| formula | symmetry | system | method | energy change on fluorine adsorption using the HSE06 hybrid functional with Grimme's D4 dispersion [eV] |
|---|---|---|---|---|
| MgHfO3(0001) surface | R-3, No. 148 | slab: large | the study of adsorption in HSE06+D4 (starting from r²SCAN's structures) | 2.056 |
| Ca3Al2O6(001) surface | I4/mmm, No. 139 | - | the study of adsorption in HSE06+D4 (starting from r²SCAN's structures) | 1.546 |
| Ba2HfO4(001) surface | I4/mmm, No. 139 | - | the study of adsorption in HSE06+D4 (starting from r²SCAN's structures) | 0.811 |
| Ba6Y2Al4O15 | P2/c | (013) surface | the study of adsorption in HSE06+D4 (starting from r²SCAN's structures) | -0.955 |